Computed values

## single absorbed water molecule (intact H₂O or 2 OH) in bulk amorphous In-Ga oxide, In:Ga = 1:5, electron chemical potential at the conduction band bottom, against H2O vapour
DFT (r2SCAN) results
remark: a learned potential made the glass; not checked against measurements, and a related check on crystals missed; without dispersion
standard deviation over sites beside voids of the formation energy (charge 0, as two hydroxyls): 0.29 eV
standard deviation over sites beside voids of the formation energy (charge 0, as a whole molecule): 0.23 eV

## amorphous oxide of In and Zn in the atomic ratio 1:5, Zn atom (bonded to 4 O; 3.25 Å from the defect) at an O vacancy (charge +2; the missing O was bonded to 1 In and 3 Zn; nearest metals Zn at 1.7 Å, Zn at 1.9 Å, Zn at 2.5 Å, In at 2.7 Å and Zn at 3.3 Å)
DFT (r2SCAN) results
remark: such values missed their lab check; a learned potential made the glass; includes a lasting rearrangement of the glass
quadrupole coupling C_Q of ⁶⁷Zn: 14.7 MHz
field-gradient asymmetry η: 0.30

## V2AlC in P63/mmc, MAX-phase structure, in shear on (10-10) along [-12-10], other stresses relaxed
RPBE results
remark: not checked against measurements
engineering shear strain at the peak stress: 24.5 %

## Ge dangling bond backed by Si_2Ge, with added O, in the interface region of SiO2 on a strain-relaxed Si0.5Ge0.5(001) substrate, Si0.5Ge0.5 side of interface 1, d = 0.9 Å
hybrid DFT (HSE06) results
remark: one site in one model; shallow levels aren't counted; a lower structure may be missing; the passivant also bonds to other atoms; its rebonding leaves an atom further out short of a bond
stable charge with the Fermi level at the VBM of Si0.5Ge0.5: 1 e
stable charge with the Fermi level at the CBM of Si0.5Ge0.5: -1 e

## hydrolysis of the In–P bond in the InP cluster model In(OH)2(H2O)-PH2 by H2O in aqueous solution, model with 4 extra explicit waters, bond hydrolysis in pure water
ωB97M-V/C-PCM//B3LYP-D4 results
remark: this method missed its lab check; in ωB97M-V/SMD it lies below a neighboring minimum, so is no barrier from that side; includes the metal's uptake of water; the metal may hold too few waters
Gibbs energy of the second transition state relative to the separated reactants (In-P breaks, 25 °C): 13.6 kJ/mol

## the reaction W(CH3)6* → W(CH3)5* + CH3* on Si-terminated tetragonal WSi2(112) precovered with 3.2 N(CH3)2 per nm², 1.24 nm² cell
harmonic transition-state theory on RPBE//rev-vdW-DF2 results
remark: may be too fast, as any rise to the separated fragments isn't counted; the reactant is unbound in this method, so this means little
log10 of the forward rate constant in s⁻¹ (200 °C): 5.7
log10 of the forward rate constant in s⁻¹ (300 °C): 6.9
log10 of the forward rate constant in s⁻¹ (400 °C): 7.8

## In2O3 (cubic, Ia-3) with 6.25% Ce occupancy of the In sublattice (1.9×10²¹ cm⁻³), neutral dopants periodically arranged on sites of symmetry 2 with 6-fold oxygen coordination, undoped lattice constants from r2SCAN, SOC omitted
DFT (r2SCAN) results
remark: not checked against measurements; another form is close in energy, and other methods may prefer it; dopant states pin the Fermi level, so the carrier count is an estimate
share of the conduction band edge on Ce: 0.8 %
spin splitting of the conduction band edge (minority minus majority): 0.004 eV

## gaseous SiF3(hfac), name: trifluoro(hexafluoroacetylacetonato)silane
binary-encounter-Bethe (BEB) theory on G0W0 levels//ωB97X-D3(BJ) results
remark: not checked against measurements
electron energy at the peak of the ionization cross section: 111 eV

## HBr adsorbed on GaAs(100)-(2×2), ending in As dimers with one H each, coverage 0.78 per nm², intact
r2SCAN+rVV10 results
deformation energy of the surface: 0.02 eV
deformation energy of the adsorbate: 0.03 eV
interaction energy of the deformed adsorbate and surface: -0.42 eV
nonlocal dispersion term of the adsorption energy: -0.16 eV
zero-point energy change on adsorption: 0.02 eV
highest harmonic wavenumber of the adsorbate: 2037 cm-1

## 3C-SiC in F-43m, Zn on Si's site, 3C polytype, charge 0, spin 1, about C3v symmetry
hybrid DFT (HSE06) results
net spin on all the C atoms: 1.77 electrons
net spin on all the Si atoms: 0.08 electrons
net spin on all the Zn atoms: 0.15 electrons

## Ti migration along the Σ5 (310)[001] symmetric tilt grain boundary in fcc Al
RPBE results
remark: the same calculation in r2SCAN missed its lab check
energy of the substitutional Ti above the most stable state of Ti there: 0.00 eV
energy of the pair of substitutional Ti and a vacancy on Al sites above the most stable state of Ti there: 0.61 eV
energy of the Ti interstitial or interstitialcy above the most stable state of Ti there: 0.34 eV

## an O vacancy with added F near the interface of amorphous HfO2 on amorphous InGaZnO4, 2.0 Å into the amorphous InGaZnO4 from interface 2
hybrid DFT (HSE06) results
remark: one site in one model
net spin moment (charge state +1): 0.00 μB
length of the F atom's shortest bond, to Ga (charge state +1): 2.037 Å
intrinsic atomic orbital (IAO) charge of the F atom (charge state +1): -0.51 e